Calculated properties

* InTaS4 [P2/c]: r²SCAN+rVV10 mass density 5.51 g/cm^3, formation energy with respect to competing phases 80 meV/atom, E_coh per atom 4.75 eV per atom
* CuHfMoS4 [Imma]: DFT (r2SCAN) mass density 5.80 g/cm^3, formation energy with respect to competing phases 70 meV/atom, E_coh per atom 5.08 eV per atom
* indium zirconium fluoride InZr3F13 [No. 166]: r²SCAN+rVV10 mass density 3.82 g/cm^3, E_coh per atom 5.67 eV per atom
* Sr2RuIO6 [No. 2]: DFT (r2SCAN) mass density 5.42 g/cm^3, formation energy with respect to competing phases 53 meV/atom, E_coh per atom 4.65 eV per atom, total density of states (TDOS) at EF 0.13 per eV per atom